compound	system	theory	remark	result
reaction Ru(hfac)2(CO)2* → Ru(hfac)2(CO)* + CO* on Ru(0001) precovered with 0.6 hfac per nm²	1.59 nm² cell, hfac: hexafluoroacetylacetonate	rev-vdW-DF2	this method missed its lab check on clean surfaces' barriers; any barrier to entering the layer is left out	transition-state energy referenced to the vapour-phase reactant -3.02 eV
reaction Rh(cod)(Cp)* → Rh(Cp)* + cod* on Rh(211) precovered with 7.3 CO per nm²	1.78 nm² cell, cod: 1,5-cyclooctadiene	rev-vdW-DF2	this method missed its lab check on clean surfaces' barriers; the barrier may be far too high, as the path may not begin at the reactant's lowest pose; DFT didn't follow the whole path	transition-state energy referenced to the vapour-phase reactant -0.87 eV
CH3CH2I(ads) → CH2CH2I(ads) + H(ads) on Mo(110) at a C6H6 precoverage of 1.7 nm⁻²	in-plane cell area 1.75 nm²	RPBE//rev-vdW-DF2	any barrier to entering the layer is left out; the saddle is mainly another motion than the bond's breaking; a reactant or product has no intact minimum; further bonds break past the saddle	transition-state energy referenced to the vapour-phase reactant -0.09 eV
reaction Co(tmeda)Cl2* → Co(tmeda)Cl* + Cl* on Co/Si-terminated CoSi(100) precovered with 3.8 I per nm²	1.56 nm² cell, tmeda: tetramethylethylenediamine	RPBE//rev-vdW-DF2	the search may have missed a lower arrangement of the layer; any barrier to entering the layer is left out	transition-state energy referenced to the vapour-phase reactant 0.55 eV
O loss from MoO2Br2* to give MoOBr2* and O* on the Si-terminated (110) facet of Mo3Si already carrying 7.4 Cl adatoms per nm²	in-plane cell area 1.35 nm²	RPBE//rev-vdW-DF2	the saddle has no imaginary mode on a rigid slab; the layer rearranges into a higher form than its reference, and a lower one may exist	transition-state energy referenced to the vapour-phase reactant 2.08 eV
the reaction CH3CH2OH* → CH3CH2O* + H* on Ir(111) precovered with 2.9 PF3 per nm²	1.03 nm² cell	r2SCAN+rVV10//rev-vdW-DF2	the same calculation in rev-vdW-DF2 missed its lab check on clean surfaces' barriers; any barrier to entering the layer is left out	transition-state energy referenced to the vapour-phase reactant -0.29 eV
reaction Ni(EtCp)2* → Ni(cyclo[C(CHCH3)CHCHCHCH])(EtCp)* + H* on Ni/Si-terminated NiSi(111) precovered with 1.3 (EtCp) per nm²	in-plane cell area 1.54 nm²	rev-vdW-DF2	this method missed its lab check on clean surfaces' barriers; any barrier to entering the layer is left out	transition-state energy referenced to the vapour-phase reactant -1.22 eV
fragmentation of surface-bound Si3H8 into SiH3SiH2 and SiH3 adsorbates on Si-terminated NbSi2(10-12) after preadsorption of 5.2 × 10¹⁴ I atoms/cm²	in-plane cell area 1.53 nm²	rev-vdW-DF2	this method missed its lab check on clean surfaces' barriers; DFT didn't follow the whole path	transition-state energy referenced to the vapour-phase reactant 0.35 eV
reaction CoCp(CO)2* → CoCp(CO)* + CO* on Si-terminated CoSi2(111) precovered with 6.1 Co per nm²	in-plane cell area 1.49 nm²	rev-vdW-DF2	this method missed its lab check on clean surfaces' barriers	transition-state energy referenced to the vapour-phase reactant -2.94 eV; transition-state destabilisation relative to the clean surface, both energies referenced to the gas (positive = less stable) -2.46 eV